Simulation summary

Q: What does DFT (PBEsol) give for Zr₄CoAg [P4/mmm]?
A: The lowest optical phonon at the zone centre (negative if imaginary) is 67.35 cm⁻¹.